Calculated properties

LDA on PBEsol geometries predicts that F randomly substituted for N in HfN [Fm-3m] (c = 12.0/100 per lattice site, or 24% relative to N sites only) (remark: the lattice partly rebuilt itself on relaxing; a cell changed shape, which a film might not allow) has a Fermi-level DOS per atom of 0.32 states/(eV atom).

HSE06 gives the (Si_Ga–Si_Ga) defect complex in GaP (charge +1, spin 1/2, about C2v symmetry, nucleus: P with 1 Si at 2.27 Å and 3 Ga at 2.37 to 2.39 Å, 2.27 Å from the atom with the most spin, mean of 2 alike) (remark: the isotropic part lacks core polarization) a ³¹P A-tensor principal component of least magnitude of 236 MHz, a middle principal phosphorus-31 HFC value by magnitude of 245 MHz and a ³¹P principal hyperfine coupling constant (largest in magnitude) of 284 MHz.

LAK on r2SCAN geometries predicts that an In atom (bonded to 5 O; to 6 O without the defect; 2.71 Å from the defect) at an O vacancy (charge +2; the missing O was bonded to 2 In, 1 Ga and 1 Zn; nearest metals Ga at 2.1 Å, Zn at 2.4 Å, In at 2.4 Å, In at 2.7 Å and Ga at 3.0 Å) in amorphous mixed oxide of indium, gallium and zinc in the atomic proportions 2:1:2 (remark: such values missed their lab check, which had only other elements; a learned potential made the glass; includes a lasting rearrangement of the glass) has a QCC C_Q for In-115 of -210 MHz.

PBEsol on HSE06 geometries predicts that the (C_O–S_O) defect complex in monoclinic HfO2 (charge +1, spin 1/2, on the O site with 3 Hf at a mean 2.08 Å and the O site with 3 Hf at a mean 2.08 Å, about C1 symmetry, nucleus: Hf with 6 O at 2.03 to 2.27 Å, 1 C at 2.25 Å and 1 S at 3.22 Å, 2.25 Å from the atom with the most spin) (remark: the isotropic part lacks core polarization) has an isotropic component of the ¹⁷⁷Hf hyperfine tensor of 23.7 MHz and an axial part (A∥ − A_iso)/2 of the ¹⁷⁷Hf hyperfine tensor of 3.34 MHz.

RPBE//rev-vdW-DF2 predicts that IrH(PF3)4* → Ir(PF3)4* + H* on Ir(111) precovered with 1.9 PF3/nm² (slab area 1.61 × 10⁻¹⁴ cm² per cell) (remark: any barrier to entering the layer is left out; no saddle, as the path falls straight to the products; further bonds break past the saddle) has an energy of the highest point on the proposed path relative to the gas-phase reactant of 1.77 eV.

PBEsol on HSE06 geometries predicts that the (F_O–Sc_Hf) defect complex in HfZrO4 [Pc] (polar orthorhombic phase, Hf and Zr in alternate (001) planes, charge -1, spin 1/2, on the O site with 2 Hf and 1 Zr at a mean 2.11 Å, about C1 symmetry, nucleus: F with 1 Sc at 2.13 Å, 1 Hf at 2.24 Å and 1 Zr at 2.34 Å, part of the defect, 2.34 Å from the atom with the most spin) (remark: in a test radical the isotropic part was over 25% off the all-electron value) has a Fermi contact hyperfine constant for ¹⁹F of 13.5 MHz and an anisotropic ¹⁹F hyperfine constant b (A∥ = a + 2b) of 2.79 MHz.

rev-vdW-DF2 gives an ordered monolayer of the phosphonic acid C12H24F3O3P (R-PO(OH)2 → RPO3H* + ½ H2, R = 12,12,12-trifluorododecyl) on unmodified gold (111) (areal density 4.58 nm⁻², 1-molecule supercell) (remark: this kind of calculation missed its lab check; such tilts were far too large; without the herringbone reconstruction) a θ_tilt of the chains (vs surface normal) of 37 °.

rev-vdW-DF2 gives Si-terminated C49-TiSi2(021) slab with O in a subsurface interstitial position (axes a < c < b, 1.2 O atoms/nm², most stable site up to 2.37 Å deep) (remark: the real surface would probably be partly covered by its own adatoms; metastable, as a structure with a displaced host atom lies lower) a lowest of three vibrational eigenfrequencies with only the O atom free to move of 315 1/cm, a middle of the three vibrational frequencies of O (host atoms fixed) of 407 1/cm and a wavenumber ν̃ of the highest of three localised oxygen vibrations in a static lattice of 532 1/cm.

optB88-vdW//rev-vdW-DF2 gives the reaction SiH2Cl2* → SiHCl2* + H* on Ru/Si-terminated CsCl-type RuSi(110) precovered with 2.1 tmm per nm² (0.97 nm² cell, tmm: trimethylenemethane) (remark: the same calculation in rev-vdW-DF2 missed its lab check on clean surfaces' barriers; the surface itself rearranges; the layer rearranges into a higher form than its reference, and a lower one may exist) a reverse barrier height, Eb,rev, from products at infinite separation on the surface of 0.77 eV, an ETS relative to the gas-phase reactant of -1.02 eV and an ETS(covered) − ETS(clean), both relative to the gas phase of 0.21 eV.

rev-vdW-DF2 predicts that RhCl3* dissociation to RhCl2* and Cl* on the Al/Rh-terminated RhAl(110) surface with 15.8 preadsorbed Rh atoms per nm² (slab area 1.01 × 10⁻¹⁴ cm² per cell) (remark: this method missed its lab check on clean surfaces' barriers; the surface itself rearranges; the clean surface's value is doubtful) has an ETS(covered) − ETS(clean), both relative to the gas phase of -0.51 eV.

r²SCAN predicts that ScN [Fm-3m] (pure shear stress on the (110) plane in the [1-10] direction) (remark: past the first instability in r2SCAN) has a volumetric strain at a shear strain of 28% of 10.5 %, a volumetric strain at a shear strain of 31.5% of 12.8 % and a volumetric strain at a shear strain of 35% of 15.2 %.

optB86b-vdW on r2SCAN geometries gives Pt migration by the vacancy mechanism in Mo3Al [Pm-3n] (on Mo's site, paired with a vacancy of Mo, rich limits set by the pure elements or spontaneous vacancies, ignoring other compounds) (remark: the same calculation in r2SCAN missed its lab check; an upper bound; diffusion in real samples may be far faster) a Q with thermal equilibrium vacancies (Mo-rich limit) of 5.54 eV and a Q with thermal equilibrium vacancies (Al-rich limit) of 5.24 eV.

HSE06 gives the Cd_C defect in diamond (C) (charge 0, spin 1, about C3v symmetry, nucleus: C with 4 C at 1.52 to 1.55 Å, 2.29 Å from the atom with the most spin, mean of 6 alike) an isotropic HFCC for ¹³C of 15.5 MHz, a dipolar part of the ¹³C hyperfine interaction, (A∥ − A_iso)/2 of 2.35 MHz, a Voronoi spin population of the atom of 0.035 electrons, a spin-up minus spin-down s occupation in the atom's PAW sphere of 0.005 electrons and a PAW-sphere p spin population of the atom of 0.022 electrons.

ωB97X-D3(BJ) predicts that the transition state of the gas-phase protolysis Pt(CH3)Cl(CO)2 + HCl → PtCl2(CO)2 + CH4 (singlet path) has a d(Pt–C) of the breaking bond of 2.26 Å, an order of the breaking platinum-carbon bond from Mayer analysis of 0.49, a d(H–Cl) of the breaking bond of 1.78 Å, an order of the breaking hydrogen-chlorine bond from Mayer analysis of 0.39, a r(Pt–Cl) for the bond being formed of 2.93 Å and a Mayer bond order of the forming Pt-Cl bond of 0.19.

r²SCAN gives an O atom (bonded to 1 In, 1 Ga and 1 Zn; 3.43 Å from the defect) at an O vacancy (charge +2; the missing O was bonded to 1 In and 1 Ga; nearest metals In at 2.3 Å, Zn at 2.9 Å, Ga at 3.1 Å, In at 3.2 Å and In at 3.3 Å) in a-InGaZnO4 model prepared by cooling at 3 K/ps (remark: such values missed their lab check; a learned potential made the glass; includes a lasting rearrangement of the glass) a ¹⁷O NMR quadrupolar coupling parameter C_Q of 5.75 MHz and an EFG asymmetry parameter η of 0.22.

PBEsol on HSE06 geometries predicts that the (N_Ge–Si_Ge) defect complex in Ge (at the measured lattice, charge 0, spin 1/2, about Cs symmetry, nucleus: Ge with 4 Ge at 2.45 Å, 4.0 Å from the atom with the most spin) has a Voronoi spin population of the atom of 0.033 electrons.

r²SCAN predicts that VSi2 [P6_222] (C40, [-12-10](0001) shear, all other σij = 0) has a small-strain shear modulus of 146 GPa.

HSE06 predicts that a Ga vacancy near the Al2SiO5/GaN(0001) interface (6.1 Å into the GaN from interface 1 (Ga-face (0001) GaN against Al2SiO5), site bonded to 4 N) (remark: one site in one model; this method missed its lab check) has a defect level above the GaN VBM for a change of charge from 0 to -1 with atoms frozen in the initial-state geometry of 2.00 eV, a relaxation energy after the vertical transition from charge 0 to -1 of 0.59 eV, a defect level above the GaN VBM for a change of charge from -1 to 0 with atoms frozen in the initial-state geometry of 0.93 eV, a relaxation energy after the vertical transition from charge -1 to 0 of 0.48 eV and a mass-weighted structural difference between the equilibrium geometries in charge states 0 and -1 of 1.9 amu^½ Å.

HSE06//r2SCAN+rVV10 predicts that the removal of one surface atom as CH4(g) on initially clean, unterminated 4H-SiC(11-20) after adsorbing 29.8 nm⁻² of H (periodic surface cell, 1.07 nm² in area) (remark: not checked against measurements; a rebuilt layer, which a real surface needn't reach; an upper bound) has a minimum removal energy over the sites sampled, any ligands coming from the surface of 2.06 eV.

HSE06 gives an added O atom (bonded to 1 H at 0.96 Å, 1 Ga at 1.84 Å and 1 Al at 1.96 Å; 0.7 Å into the amorphous Al2O3 from the interface at the Ga face (0001) of Al0.25Ga0.75N) at a Ga dangling bond (backed by three N) with added OH (charge 0; 0.3 Å into the amorphous Al2O3 from the interface at the Ga face (0001) of Al0.25Ga0.75N) in a stack of Al2O3 on (0001) Al0.25Ga0.75N (remark: one small model of the interface; the glass has partly ordered) a ground-state O partial charge from intrinsic atomic orbitals of -0.73 e.

r2SCAN+rVV10 gives O adsorbed on clean Pd(111), coverage 1.3 nm⁻² (periodic surface cell, 0.79 nm² in area) (remark: its electronic state is in doubt; r2SCAN+rVV10's magnetism here may be an artefact) a back-bond scission count per cell of 0.

ωB97M-V//r2SCAN+rVV10 predicts that W(NtBu)2(NMe2)2 adsorbed on bare hexagonal La2O3(0001) (adsorbed without dissociation, 0.62/nm²) (remark: not checked against measurements) has an adsorption energy E_ads (negative = exothermic) of -2.36 eV.

r2SCAN+rVV10 predicts that a free-standing (100) film of 6 cation layers cut from polar orthorhombic (Pca21) HfO2 (polar axis c, 1×2 cell, bare, doped with 1 Nb for Hf and 1 N for O per 51 Å² cell, dopants in the second cation layer) (remark: this method missed its lab check; the doped film is only metastable; the doped film is only metastable with the dopants in the middle) has an E_seg (vs. film center, < 0 favorable) of -0.181 eV per Nb.

PBEsol on r2SCAN geometries predicts that Si interstitial in a-Hf41Si11N48 (initially placed in the largest voids and relaxed, averaged over sites) (remark: the same calculation in r2SCAN missed its lab check; a learned potential made the glass; other atoms move most in some hops; single hops understate the barrier to diffusion) has a lowest hopping barrier (single jump) of 0.84 eV and an E_sol at the saddle point of the easiest hop, referenced to bulk Si of 1.50 eV.